{"formula": "Al1 Ge1 Ta1", "sg": "No. 129", "case": "fixed MgTaGe cell", "xc": "r2SCAN", "mean nearest-neighbour distance [Å]": 2.787, "mean distance d_avg of the 9 nearest atoms from the Al site [Å]": 2.870}
{"formula": "tungstenite (WS2)", "sg": "No. 194", "case": "ε = +2.25% along [11-20], all other strain components zero", "xc": "r2SCAN+D3(BJ)", "mean nearest-neighbour distance [Å]": 2.403, "minimum first-shell distance around S [Å]": 2.403, "maximum distance from S to its first-shell neighbors [Å]": 2.419}
{"formula": "Ba1 Cu2 F2 S2 Sr1", "sg": "No. 99", "case": "sheared by +2.4% between the [110] and [001] axes", "xc": "r2SCAN", "mean nearest-neighbour distance [Å]": 2.446, "minimum first-shell distance around Ba [Å]": 2.601, "maximum distance from Ba to its first-shell neighbors [Å]": 2.627}
{"formula": "As2 Ba1 Cu2", "sg": "No. 129", "case": "sheared by +1.2% between the [001] and [100] axes", "xc": "r2SCAN", "mean nearest-neighbour distance [Å]": 2.682, "minimum first-shell distance around Cu [Å]": 2.503, "maximum distance from Cu to its first-shell neighbors [Å]": 2.593}
{"formula": "Ge1 Si1 W1", "sg": "No. 189", "case": "fixed RuGeSi cell", "xc": "PBEsol", "mean nearest-neighbour distance [Å]": 2.502, "mean distance d_avg of the 12 nearest atoms from the W site [Å]": 2.760}
{"formula": "CrMn2Ru", "sg": "Fm-3m", "case": "on the lattice of CrMn2Ni", "xc": "r2SCAN", "remark": "doubtful: a control may not isolate what it is meant to, or may not be quite as described", "mean nearest-neighbour distance [Å]": 2.568, "mean distance d_avg of the 8 nearest atoms from the Ru site [Å]": 2.568}
{"formula": "Ni1 Sn1", "sg": "No. 11", "case": "fixed CuSn cell", "xc": "PBEsol", "mean nearest-neighbour distance [Å]": 2.572, "mean distance d_avg of the 9 nearest atoms from the Ni site [Å]": 2.714}
{"formula": "Ag1 Cd1 F1 Se1", "sg": "No. 129", "case": "fixed AgPbSeF cell", "xc": "r2SCAN", "mean nearest-neighbour distance [Å]": 2.639, "mean distance d_avg of the 4 nearest atoms from the Cd site [Å]": 2.423}
{"formula": "Pb1 S2 Se2 Zn3", "sg": "No. 6", "case": "fixed HgZn3S2Se2 cell", "xc": "HSE06", "mean nearest-neighbour distance [Å]": 2.372, "mean distance d_avg of the 4 nearest atoms from the Pb site [Å]": 2.767}
{"formula": "Al1 Ru1 Ti1", "sg": "No. 107", "case": "sheared by +4.5% between the [110] and [001] axes", "xc": "r2SCAN", "mean nearest-neighbour distance [Å]": 2.554, "minimum first-shell distance around Ru [Å]": 2.550, "maximum distance from Ru to its first-shell neighbors [Å]": 2.671}
{"formula": "Au1 Cd1 Cs1 Se2", "sg": "No. 67", "case": "ε_biax = +1.5% in the (001) plane, all other strains zero", "xc": "r2SCAN", "mean nearest-neighbour distance [Å]": 2.754, "minimum first-shell distance around Cd [Å]": 2.712, "maximum distance from Cd to its first-shell neighbors [Å]": 2.712}
{"formula": "NiAs-type ScTe", "case": "ε_biax = +2% in the (11-20) plane, all other strains zero", "xc": "r2SCAN", "mean nearest-neighbour distance [Å]": 2.985, "minimum first-shell distance around Sc [Å]": 2.985, "maximum distance from Sc to its first-shell neighbors [Å]": 2.998}
{"formula": "Mo1 N1 V1", "sg": "No. 156", "case": "fixed TiVN cell", "xc": "r2SCAN", "mean nearest-neighbour distance [Å]": 2.027, "mean distance d_avg of the 3 nearest atoms from the Mo site [Å]": 2.125}
{"formula": "KInO2", "sg": "R3m", "case": "on the lattice of KScO2", "xc": "r2SCAN", "mean nearest-neighbour distance [Å]": 2.305, "mean distance d_avg of the 6 nearest atoms from the In site [Å]": 2.194}
{"formula": "Cu2 Rb1 S4 V1", "sg": "No. 40", "case": "sheared by +6.75% between the [100] and [010] axes", "xc": "HSE06", "mean nearest-neighbour distance [Å]": 2.356, "minimum first-shell distance around Rb [Å]": 3.461}
{"formula": "Hf4AsSnN2", "sg": "P-6m2", "case": "on the lattice of Hf4AuSnN2", "xc": "r2SCAN", "mean nearest-neighbour distance [Å]": 2.438, "mean distance d_avg of the 12 nearest atoms from the As site [Å]": 2.996}
{"formula": "Ca2NI", "sg": "P63/mmc", "case": "+3% biaxial strain in the (10-10) plane, other dimensions held", "xc": "r2SCAN", "mean nearest-neighbour distance [Å]": 2.709, "minimum first-shell distance around Ca [Å]": 2.491, "maximum distance from Ca to its first-shell neighbors [Å]": 2.559}
{"formula": "GeC", "sg": "P42/mnm", "case": "on the lattice of SiC", "xc": "HSE06", "mean nearest-neighbour distance [Å]": 1.850, "mean distance d_avg of the 4 nearest atoms from the Ge site [Å]": 1.881}
{"formula": "Hf1 Se3", "sg": "No. 11", "case": "sheared by +1.5% between the [100] and [010] axes", "xc": "r2SCAN+D3(BJ)", "mean nearest-neighbour distance [Å]": 2.531, "minimum first-shell distance around Hf [Å]": 2.706, "maximum distance from Hf to its first-shell neighbors [Å]": 2.872}
{"formula": "Al3 As3 Ga1 P1", "sg": "No. 38", "case": "ε_biax = +3% in the (001) plane, all other strains zero", "xc": "r2SCAN", "mean nearest-neighbour distance [Å]": 2.462, "minimum first-shell distance around As [Å]": 2.483, "maximum distance from As to its first-shell neighbors [Å]": 2.516}
{"formula": "Al1 Te1", "sg": "No. 166", "case": "ε_biax = +1.5% in the (0001) plane, all other strains zero", "xc": "r2SCAN+D3(BJ)", "mean nearest-neighbour distance [Å]": 2.617, "minimum first-shell distance around Al [Å]": 2.541, "maximum distance from Al to its first-shell neighbors [Å]": 2.692}
{"formula": "O9 Pb3 Sn1 Zr2", "sg": "No. 156", "case": "fixed Pb3Zr2TiO9 cell", "xc": "HSE06", "mean nearest-neighbour distance [Å]": 2.097, "mean distance d_avg of the 6 nearest atoms from the Sn site [Å]": 2.042}
{"formula": "hexagonal MoTe2", "case": "ε = +1% along [11-20], all other strain components zero", "xc": "r2SCAN+rVV10", "mean nearest-neighbour distance [Å]": 2.723, "minimum first-shell distance around Mo [Å]": 2.723, "maximum distance from Mo to its first-shell neighbors [Å]": 2.730}
{"formula": "Ca1 F6 Re1", "sg": "No. 148", "case": "ε_biax = +2% in the (11-20) plane, all other strains zero", "xc": "PBEsol", "mean nearest-neighbour distance [Å]": 1.995, "minimum first-shell distance around Re [Å]": 1.958, "maximum distance from Re to its first-shell neighbors [Å]": 1.962}